{"formula": "amorphous In-Zn-O with In:Zn = 2:1", "case": "O atom (bonded to 3 In and 1 Zn; 3.42 Å from the defect) at interstitial H (charge +1; as a hydroxyl; nearest metals In at 2.6 Å, In at 2.6 Å, Zn at 2.7 Å, Zn at 2.8 Å and Zn at 3.0 Å)", "xc": "LAK on r2SCAN geometries", "remark": "such values missed their lab check; a learned potential made the glass; includes a lasting rearrangement of the glass", "NQCC C_Q for ¹⁷O [MHz]": -0.96}
{"formula": "low-density amorphous structure of InGaZnO4 at 5.53 grams per cubic centimetre", "case": "O atom (bonded to 2 Ga and 1 Zn; 3.38 Å from the defect) at an O vacancy holding one H (charge +1; as H on metal; the missing O was bonded to 1 Ga and 3 Zn; nearest metals Ga at 1.9 Å, Zn at 2.1 Å, Zn at 2.7 Å, Zn at 3.3 Å and Zn at 3.4 Å)", "xc": "HSE06 on r2SCAN geometries", "remark": "such values missed their lab check; a learned potential made the glass", "NQCC C_Q for ¹⁷O [MHz]": 5.58}
{"formula": "amorphous In-Ga-Zn oxide (In:Ga:Zn = 2:1:2)", "case": "O atom (bonded to 2 In, 1 Ga and 1 Zn; 3.16 Å from the defect) at an O vacancy (charge 0; the missing O was bonded to 1 In and 3 Zn; nearest metals Zn at 1.5 Å, Zn at 1.6 Å, In at 2.0 Å, Zn at 3.1 Å and Ga at 3.6 Å)", "xc": "r2SCAN", "remark": "such values missed their lab check; a learned potential made the glass", "NQCC C_Q for ¹⁷O [MHz]": -1.89, "quadrupolar asymmetry": 0.65}
{"formula": "amorphous In-Ga-Zn-O (In:Ga:Zn = 1:3:2)", "case": "O atom (bonded to 1 In, 1 Ga and 1 Zn; 3.94 Å from the defect) at interstitial H (charge -1; as a hydroxyl; nearest metals Zn at 2.2 Å, Ga at 2.5 Å, Ga at 2.7 Å, In at 2.8 Å and Ga at 3.0 Å)", "xc": "HSE06 on r2SCAN geometries", "remark": "such values missed their lab check; a learned potential made the glass; it may ionize in a larger cell; metals trap two of the electrons, and in HSE06 such forms are almost never as stable as charge +1; includes a lasting rearrangement of the glass", "NQCC C_Q for ¹⁷O [MHz]": 3.95}
{"formula": "amorphous In-Ga-Zn-O (In:Ga:Zn = 2:3:1)", "case": "O atom (bonded to 2 Ga and 1 Zn; 2.45 Å from the defect) at an O vacancy holding two H (charge +2; as one H on metal and a hydroxyl; the missing O was bonded to 1 In and 2 Ga; nearest metals Ga at 2.0 Å, In at 2.0 Å, Ga at 2.5 Å, Zn at 3.5 Å and Ga at 3.5 Å)", "xc": "HSE06 on r2SCAN geometries", "remark": "such values missed their lab check; a learned potential made the glass", "NQCC C_Q for ¹⁷O [MHz]": 5.38}
{"formula": "amorphous Ga-Zn-O with Ga:Zn = 1:2", "case": "O atom (bonded to 4 Zn at 1.85 to 2.02 Å), defect-free quenched configuration #1", "xc": "LAK on r2SCAN geometries", "remark": "such values missed their lab check; a learned potential made the glass", "NQCC C_Q for ¹⁷O [MHz]": 2.04}
{"formula": "amorphous In-Ga-Zn-O (In:Ga:Zn = 2:1:1)", "case": "O atom (bonded to 2 In and 1 Ga; 2.95 Å from the defect) at interstitial H (charge -1; as H on metal; nearest metals Zn at 1.6 Å, In at 1.8 Å, In at 3.2 Å, In at 3.4 Å and Ga at 3.5 Å)", "xc": "HSE06 on r2SCAN geometries", "remark": "such values missed their lab check; a learned potential made the glass; usually not the lowest form at this charge; includes a lasting rearrangement of the glass", "NQCC C_Q for ¹⁷O [MHz]": 6.01}
{"formula": "amorphous In-Zn-O with In:Zn = 1:1", "case": "O atom (bonded to 1 In and 2 Zn; 3.68 Å from the defect) at interstitial H (charge -1; as a hydroxyl; nearest metals Zn at 2.5 Å, In at 2.6 Å, In at 2.7 Å, Zn at 2.8 Å and In at 2.8 Å)", "xc": "r2SCAN", "remark": "such values missed their lab check; a learned potential made the glass; it may ionize in a larger cell; metals trap two of the electrons, and in HSE06 such forms are almost never as stable as charge +1; includes a lasting rearrangement of the glass", "NQCC C_Q for ¹⁷O [MHz]": 4.12, "quadrupolar asymmetry": 0.60}
{"formula": "amorphous In-Ga-Zn-O (In:Ga:Zn = 3:2:1)", "case": "O atom (bonded to 1 In and 2 Ga; to 2 Ga without the defect; 2.56 Å from the defect) at interstitial H (charge -1; as H on metal; nearest metals In at 1.7 Å, Zn at 2.8 Å, In at 3.1 Å, Ga at 3.2 Å and Ga at 3.2 Å)", "xc": "LAK on r2SCAN geometries", "remark": "such values missed their lab check; a learned potential made the glass; usually not the lowest form at this charge", "NQCC C_Q for ¹⁷O [MHz]": 5.31}
{"formula": "amorphous In-Ga-Zn oxide (In:Ga:Zn = 1:1:4)", "case": "O atom (bonded to 1 In, 1 Ga and 1 Zn; 3.23 Å from the defect) at an O vacancy holding one H (charge +1; as H on metal; the missing O was bonded to 2 Ga and 1 Zn; nearest metals Zn at 1.9 Å, Ga at 1.9 Å, Ga at 1.9 Å, Ga at 3.2 Å and Ga at 3.4 Å)", "xc": "HSE06 on r2SCAN geometries", "remark": "such values missed their lab check; a learned potential made the glass", "NQCC C_Q for ¹⁷O [MHz]": 5.57}
{"formula": "amorphous In-Ga-Zn-O (In:Ga:Zn = 1:1:2)", "case": "O atom (bonded to 1 In, 1 Ga and 2 Zn; 3.37 Å from the defect) at interstitial H (charge -1; as a hydroxyl; nearest metals Zn at 2.6 Å, Zn at 2.6 Å, Ga at 2.6 Å, Ga at 2.6 Å and In at 2.9 Å)", "xc": "LAK on r2SCAN geometries", "remark": "such values missed their lab check; a learned potential made the glass; metals trap two of the electrons, and in HSE06 such forms are almost never as stable as charge +1; includes a lasting rearrangement of the glass", "NQCC C_Q for ¹⁷O [MHz]": -4.50}
{"formula": "amorphous In-Ga-Zn oxide (In:Ga:Zn = 1:3:6)", "case": "O atom (bonded to 2 In and 1 Zn; 2.92 Å from the defect) at an O vacancy holding one H (charge +1; as H on metal; the missing O was bonded to 2 In, 1 Ga and 1 Zn; nearest metals In at 1.8 Å, Zn at 2.2 Å, Ga at 2.2 Å, In at 2.5 Å and Zn at 3.4 Å)", "xc": "LAK on r2SCAN geometries", "remark": "such values missed their lab check; a learned potential made the glass; includes a lasting rearrangement of the glass", "NQCC C_Q for ¹⁷O [MHz]": 3.19}
{"formula": "amorphous In-Ga-Zn-O (In:Ga:Zn = 3:1:1)", "case": "O atom (bonded to 3 In at 2.07 to 2.12 Å), defect-free quenched configuration #2", "xc": "LAK on r2SCAN geometries", "remark": "such values missed their lab check; a learned potential made the glass", "NQCC C_Q for ¹⁷O [MHz]": 5.68}
{"formula": "amorphous In2O3", "case": "O atom (bonded to 4 In at 2.15 to 2.38 Å), defect-free, quenched sample 4", "xc": "r2SCAN", "remark": "such values missed their lab check; a learned potential made the glass", "NQCC C_Q for ¹⁷O [MHz]": -2.75, "quadrupolar asymmetry": 0.54}
{"formula": "amorphous In-Ga-O with In:Ga = 2:1", "case": "O atom (bonded to 4 In; 2.89 Å from the defect) at interstitial H (charge -1; as a hydroxyl; nearest metals Ga at 2.4 Å, In at 2.6 Å, In at 2.6 Å, Ga at 2.8 Å and In at 2.9 Å)", "xc": "HSE06 on r2SCAN geometries", "remark": "such values missed their lab check; a learned potential made the glass; metals trap two of the electrons, and in HSE06 such forms are almost never as stable as charge +1", "NQCC C_Q for ¹⁷O [MHz]": -2.18}
{"formula": "amorphous In-Ga-Zn oxide (In:Ga:Zn = 5:1:6)", "case": "O atom (bonded to 2 In and 2 Zn at 1.94 to 2.16 Å), defect-free, quenched sample 2", "xc": "r2SCAN with semicore states", "remark": "such values missed their lab check; a learned potential made the glass", "NQCC C_Q for ¹⁷O [MHz]": -1.54}